{"compound": "Cd2Zn6Se5STe2", "space_group": "Cm, #8", "method": "PBEsol", "calculated band gap [eV]": 0.5}
{"compound": "Pt2Pd3Cu(110) surface", "space_group": "P4/mmm, #123", "system": "7.8 Å film", "method": "r2SCAN+SOC", "calculated band gap [eV]": 0.0}
{"compound": "Zr5Te4(101) surface", "space_group": "I4/m, #87", "system": "14.3 Å film", "method": "r²SCAN", "calculated band gap [eV]": 0.0}
{"compound": "LaYAl2(110) surface", "space_group": "P4/mmm, #123", "system": "10.3 Å film", "method": "LDA", "calculated band gap [eV]": 0.0}
{"compound": "Hf2Mo3Si4", "space_group": "P21/c", "method": "r²SCAN", "calculated band gap [eV]": 0.0}
{"compound": "VNi2Zn", "space_group": "P4/mmm, #123", "method": "PBEsol", "calculated band gap [eV]": 0.0}
{"compound": "Mo2S3Te", "space_group": "P2/m, #10", "system": "free-standing 2D crystal, 2 layers", "method": "N12-SX", "calculated band gap [eV]": 1.4}
{"compound": "ScNiAlN(100) surface", "space_group": "P4/nmm, #129", "system": "8.3 Å film", "method": "HSE06", "calculated band gap [eV]": 0.0}
{"compound": "Fe2BiSbO8", "space_group": "Immm, #71", "method": "HSE12", "remark": "not the ground state; doubtful", "calculated band gap [eV]": 2.3}
{"compound": "Ca6Mg2N(111) surface", "space_group": "Fm-3m, #225", "system": "11.8 Å film", "method": "PBEsol", "calculated band gap [eV]": 0.0}
{"compound": "Pb2HgS2I2(010) surface", "space_group": "C2/m, #12", "system": "8.9 Å film", "method": "HSE06", "calculated band gap [eV]": 3.1}
{"compound": "Cd2Hg4Se5S", "space_group": "P1, #1", "method": "PBEsol", "calculated band gap [eV]": 0.0}
{"compound": "SnAu2F8", "space_group": "P-1", "method": "HSE06+D3(BJ)", "calculated band gap [eV]": 3.1}
{"compound": "TaNi4Ga", "space_group": "C2/m", "system": "(100) surface, 4.2 Å film", "method": "vdW-DF3-opt1", "calculated band gap [eV]": 0.0}
{"compound": "tantalum pentoxide (Ta2O5)", "space_group": "C2/m, #12", "method": "WC", "calculated band gap [eV]": 3.2, "experimental value": "Ta2O5 (phase not stated): band gap 3.9 eV"}
{"compound": "Sc2GaSn3", "system": "(001)-cut slab, about 8 Å thick (on the ordered crystal's own axes), with Zn for the outermost Sn", "method": "HISS+SOC", "calculated band gap [eV]": 0.0}